Formula  Symmetry  Case  Method  Result
Sc4SnN2S  No. 187  -  vdW-DF2  density of states within about 0.2 eV of the Fermi level 0.402 states/eV per atom
ScBiOS2  No. 46  -  PBEsol  calculated smallest direct gap 1.414 eV
Si5C  P-6m2  -3% uniaxial strain along [1-100]  MEAM (force field)  energy relative to the unstrained cell 7.908 meV/atom; uniaxial stress, positive in tension -5.983 GPa
CaCdF4  No. 141  at the lattice parameters of CaZnF4  DSH  calculated smallest direct gap 9.951 eV